Computed values

MgZnGe2O6 (C2/c) was studied in r2SCAN+D3(BJ), where its electron band mass equals 0.33 m0. Within PBEsol, KNaTl2I4 (P2/m) is found to have an electron band mass of 0.35 m0.